DFT results

compound & space group & case & method & remark & result \\
\hline
Cd5ZnS3Se3 & Pm & neutral Cd interstitial, 24-atom cell, from the pure elements & PET-MAD-S 1.6 (machine-learned potential) & - & formation energy 2.58 eV \\
BeHgS2 & Pna21 & (100) surface, 6.4 Å film & r²SCAN & - & surface energy 0.33 J/m2 \\
CrMnSe4 & P2/m & sheet, 2 layers & PBEsol+DMFT & - & largest lasting moment of a d shell in the paramagnet 3.055 μB; largest instantaneous moment of a d shell 3.306 μB \\
Ca$_4$FeNi$_2$C$_5$ & #12 & - & HSE06 & not the ground state; doubtful: the cell isn't fully relaxed & density of states within about 0.4 eV of the Fermi level 0.152 states/eV per atom; spin polarisation near the Fermi level -7.20 %; largest spin moment on one atom 2.761 μB \\
Rh6CuAl5 & C2/m & neutral Rh-on-Al antisite (site 1 of 3), 36-atom cell, from the pure elements & r²SCAN & - & formation energy 3.43 eV \\
InPS2Se2 & C2 & (100) surface, 8.8 Å film & PBEsol & - & ionization potential 5.92 eV \\
Nb$_2$Sb$_{12}$Te$_{21}$ & #148 & far configuration & r²SCAN & doubtful: it includes the strain energy of another functional's geometry & interaction energy of the pair (negative for attraction) -0.134 eV \\
SrPb$_2$Te$_3$ & #164 & - & r²SCAN & - & electron effective mass 0.20 m_e \\
Ti2ZnN & P63/mmc & Ir substituting for Zn, 1 in 8 & HSE06 & - & substitution energy -0.53 eV \\
Ca$_4$Y$_3$ScTe$_8$ & #166 & neutral Y interstitial, 32-atom supercell & PBEsol & - & density of states within about 0.4 eV of the Fermi level 0.538 states/eV per atom \\
InTeS & #63 & - & r2SCAN+D4+SOC & - & density of states within about 0.4 eV of the Fermi level 0.181 states/eV per atom \\
ordered YSc$_{0.5}$In$_{0.5}$N$_2$ & #25 & - & MACE-MPA-0 (machine-learned potential) & without LO-TO splitting & highest zone-center phonon 559 cm-1 \\
SrMg$_4$La$_5$ & #123 & - & r²SCAN & - & lattice constant a 4.017 Å; lattice constant c 21.41 Å \\
Ni$_5$PdAgBi & #38 & - & PET-OMat-S (machine-learned potential) & - & volume 13.8 Å³/atom \\
Sc4RhGa3 & - & (110) film, about 9 Å thick, with In for the outermost Ga & HSE06 & - & density of states within about 0.2 eV of the Fermi level 0.515 states/eV per atom \\
ordered In$_{0.4}$Al$_{0.6}$Sb(100) surface & #119 & film thickness 8.9 Å & PBEsol & - & electron affinity 4.09 eV \\
Fr$_2$Se & - & slab model of the (110) surface, approximately 15 Å thick, with Rb on the outermost Fr sites & HSE06 & - & calculated smallest direct gap 2.120 eV \\
alpha′-gallium(III) sulfide & #9 & Bi substituting for S (site 2 of 3), site fraction 1/18 & r²SCAN & - & net spin moment of the cell 1 μB; largest spin moment on one atom 0.389 μB \\
BaCuCrTe$_3$ & #11 & neutral Te vacancy (next to 1 Cr and 3 Cu), 24-atom supercell & CAM-B3LYP & - & calculated widest gap near the Fermi level 2.685 eV; calculated gap between filled and empty levels 2.685 eV; net spin moment of the cell 12 μB; largest spin moment on one atom 3.622 μB \\
Ir$_2$InO$_6$ & #162 & - & r²SCAN & - & lattice constant a 5.154 Å; lattice constant c 4.556 Å \\
CdSnCl6 & R-3 & - & PBEsol & - & bulk modulus 27 GPa \\
Ga$_2$S$_2$Te & #109 & Na substituting for Ga, site fraction 1/16 & HSE06 & - & lattice constant a 7.260 Å; lattice constant c 10.38 Å; mean distance from the doped site to its 4 nearest neighbours 2.825 Å; change in volume per atom 3.666 % \\
Ag$_6$Cu(11-20) surface & #148 & film thickness 7.5 Å & MACE-MPA-0 (machine-learned potential) & - & surface energy 0.88 J/m2 \\
ordered FeIrMnAl$_{0.5}$Ga$_{0.5}$ & #115 & - & OFR2 & - & density of states within about 0.4 eV of the Fermi level 0.756 states/eV per atom; spin polarisation near the Fermi level -31.92 %; largest spin moment on one atom 3.092 μB \\